We ran HSE06 on r2SCAN geometries on an In atom (neighbours O at 2.09, 2.09, 2.11, 2.18 and 2.24 Å; nearest metal In at 3.10 Å; 7.96 Å from the defect) at an O vacancy holding one H (charge 0; as H on metal; the missing O was bonded to 2 In, 1 Ga and 1 Zn; nearest metals Ga at 1.8 Å, Zn at 1.8 Å, In at 2.3 Å, In at 3.5 Å and In at 3.6 Å) in amorphous InGaZnO₄ generated with a cooling rate of 270 K/ps (remark: not checked against measurements; a learned potential made the glass; this method's Ga and In couplings were 30 to 70% too small in two measured radicals; the isotropic part lacks core polarization; this form is never the stable one in HSE06) and found that its ¹¹⁵In hyperfine tensor average (A_xx + A_yy + A_zz)/3 is 38.8 MHz, its principal ¹¹⁵In hyperfine coupling constant of least magnitude is 36.7 MHz, its ¹¹⁵In hyperfine interaction along the principal axis of second-strongest coupling is 36.9 MHz and its ¹¹⁵In A-tensor principal value (largest by absolute value) is 42.9 MHz.